Computed values

r²SCAN+rVV10 run on Fm-3m YP(100) on Cmcm BaPdS2(010) (remark: this method failed a lab check: work of separation) finished: ideal work of separation = 0.534 J m-2
r²SCAN+rVV10 run on tetragonal lead titanate (100) on orthorhombic antimony selenide (100) finished: ideal work of separation = 0.397 J m-2, shortest nearest-neighbour distance across the interface = 2.69 angstrom, interface dipole = 0.325 eV
r²SCAN+rVV10 with HSE06 band edges run on cubic calcium fluoride (111)/cubic gallium arsenide (111)B heterojunction, fit 2 finished: valence-band offset (film minus the substrate) = -5.11 eV, conduction-band offset (film minus the substrate) = 3.07 eV
r²SCAN+rVV10 with HSE06 band edges run on orthorhombic zinc chloride (110)/orthorhombic SrCaGe(101) heterojunction finished: valence-band offset (film minus the substrate) = -4.50 eV, conduction-band offset (film minus the substrate) = 0.211 eV
r²SCAN+rVV10 run on Pm-3m NbO(100) on Pmmn Cu3Al(021) finished: ideal work of separation = 3.29 J m-2, shortest nearest-neighbour distance across the interface = 2.50 angstrom, ΔΦ (film relative to the substrate) = -1.70 eV
r²SCAN+rVV10 with HSE06 band edges run on Re(0001) on Al2O3(0001) (corundum structure) finished: n-type barrier height = 5.37 eV
r²SCAN+rVV10 run on Cc Cu2GeS3(010) on I41/amd TiO2(101) finished: ideal work of separation = 0.977 J m-2, shortest nearest-neighbour distance across the interface = 1.83 angstrom, interface dipole = -0.0119 eV
r²SCAN+rVV10 run on P42/mnm RuO2(100) on P-62m CaP(10-10) (remark: this method failed a lab check: work of separation) finished: ideal work of separation = 3.25 J m-2
r²SCAN+rVV10 with HSE06 band edges run on film of rhombohedral trinickel diselenide (112̄0) on ferroelectric orthorhombic hafnium oxide (110), fit 2 (remark: this method failed a lab check: a barrier's change between two metals on one substrate) finished: n-type barrier height = 2.49 eV, p-type barrier height = 3.55 eV
r²SCAN+rVV10 run on Pm-3m NbIr3(111) on R3m MoS2(0001) (remark: this method failed a lab check: work of separation) finished: ideal work of separation = 1.56 J m-2
r²SCAN+rVV10 with HSE06 band edges run on orthorhombic lanthanum rhodate (100)/cubic strontium titanate (110) heterojunction finished: valence-band offset (film minus the substrate) = 1.15 eV, conduction-band offset (film minus the substrate) = -0.0398 eV
r²SCAN run on Mg₃Se₂S [Cc], (010) surface plane finished: γ_surf = 0.58 J m-2
r²SCAN+rVV10 with HSE06 band edges run on P42/nmc ZrO2(100) on Fd-3m Ge(111), fit 2 finished: valence-band offset (film minus the substrate) = -4.43 eV, conduction-band offset (film minus the substrate) = 0.589 eV; vs lab value: the interface of Ge with ZrO2: valence band offset = 3.36 eV (Ge's edge is the higher, film, X-ray photoemission spectroscopy), conduction band offset = 1.79 eV (ZrO2's edge is the higher, PLD film, XPS)
r²SCAN+rVV10 run on F-43m LiZnP(110) on R-3m NaInSe2(10-14) finished: ideal work of separation = 0.693 J m-2, shortest nearest-neighbour distance across the interface = 2.54 angstrom, interface dipole = 0.0234 eV
r²SCAN+rVV10 run on cubic zinc sulfide (110) on rhombohedral TiNb₃O₆(101̄1) finished: ideal work of separation = 0.859 J m-2, shortest nearest-neighbour distance across the interface = 2.04 angstrom, interface dipole = 1.14 eV
r²SCAN+rVV10 run on tetragonal BST50(100) [perovskite (110)] on orthorhombic bismuth indate (100) finished: ideal work of separation = 2.32 J m-2, shortest nearest-neighbour distance across the interface = 1.89 angstrom, interface dipole = -0.327 eV
r²SCAN+rVV10 with HSE06 band edges run on monolayer tungsten diselenide in contact with titanium nitride (100) (remark: this method failed a lab check: a barrier's change between two contacts, against spectra) finished: n-type barrier height = 0.186 eV, p-type barrier height = 1.56 eV
r²SCAN with HSE06 band edges run on AgMg deposited on amorphous hafnium oxide (remark: a learned potential made the glass; doubtful) finished: p-type barrier height = 4.45 eV
r²SCAN+rVV10 run on Imma BaAg2(011) on Fm-3m Pd(111) finished: ideal work of separation = 2.51 J m-2, shortest nearest-neighbour distance across the interface = 2.65 angstrom, ΔΦ (film relative to the substrate) = -2.98 eV
r²SCAN+rVV10 run on body-centered cubic lithium(100) on tetragonal NiSi₃P₄(102) finished: shortest nearest-neighbour distance across the interface = 2.32 angstrom, interface dipole = -2.13 eV
r²SCAN+rVV10 run on P-3m1 TiSe2(0001) on P212121 ZnO2H2(010) (remark: this method failed a lab check: work of separation) finished: ideal work of separation = 0.354 J m-2
a dielectric-dependent hybrid + spin-orbit coupling run on interface of BaTi₀.₅Sn₀.₅O₃ with La₀.₅Y₀.₅Ga₀.₅In₀.₅O₃, (001) orientation, at the in-plane lattice constant of GdScO₃ (remark: this method failed a lab check: barrier for electrons) finished: conduction-band offset (second layer minus the first layer) = 0.476 eV
r²SCAN+rVV10 run on I41/amd Sn(101) on R-3m RbLuO2(0001) finished: shortest nearest-neighbour distance across the interface = 3.83 angstrom, interface dipole = 2.64 eV
r²SCAN+rVV10 run on cubic indium arsenide (110) on orthorhombic calcium metaborate (001) finished: ideal work of separation = 0.384 J m-2, shortest nearest-neighbour distance across the interface = 2.24 angstrom, interface dipole = 0.838 eV
r²SCAN+rVV10 with HSE06 band edges run on rhombohedral RbLaO₂(101̄4)/trigonal lanthanum oxide (011̄1) heterojunction finished: valence-band offset (film minus the substrate) = 0.235 eV, conduction-band offset (film minus the substrate) = -0.294 eV
r²SCAN+rVV10 run on tetragonal molybdenum dioxide (101) on tetragonal pentaniobium trisilicide (101) finished: ideal work of separation = 3.58 J m-2, shortest nearest-neighbour distance across the interface = 2.07 angstrom
r²SCAN+rVV10 with HSE06 band edges run on cubic sodium selenide (111)/cubic barium stannate (110) heterojunction finished: valence-band offset (film minus the substrate) = 2.29 eV, conduction-band offset (film minus the substrate) = 2.65 eV
r²SCAN+rVV10 with HSE06 band edges run on orthorhombic beryllium silicon nitride (010)/tetragonal AgYTe₂(100) heterojunction finished: valence-band offset (film minus the substrate) = -2.35 eV, conduction-band offset (film minus the substrate) = 2.72 eV
r²SCAN+rVV10 with HSE06 band edges run on cubic rubidium iodide (110)/orthorhombic Sr₃GeO(100) heterojunction finished: valence-band offset (film minus the substrate) = -4.62 eV, conduction-band offset (film minus the substrate) = -0.672 eV
r²SCAN+rVV10 with HSE06 band edges run on K2NiF4-type Ba₂ZrS₄(001)/tetragonal AlInAs₂(100) [zincblende (110)] heterojunction, fit 3 finished: valence-band offset (film minus the substrate) = -1.54 eV, conduction-band offset (film minus the substrate) = -1.58 eV
r²SCAN+rVV10 run on P42/mnm MoO2(100) on P2/c InTaO4(010) finished: shortest nearest-neighbour distance across the interface = 2.04 angstrom, interface dipole = 1.16 eV
r²SCAN+rVV10 run on Rh(001) on BeO(10−10) (wurtzite structure) (remark: this method failed a lab check: a work of adhesion's change between two substrates) finished: ideal work of separation = 1.05 J m-2, work of adhesion (limited to the metal's work of cohesion) = 1.05 J m-2, equilibrium contact angle = 131 °